AM05 predicts that WCd12 (#204) has a density of states within about 0.4 eV of the Fermi energy of 0.410 states/eV per atom.
HSE predicts that UWN4 (P4/mmm) (+1% biaxial strain in the (001) plane) has a mean atomic volume of 11 A^3/atom.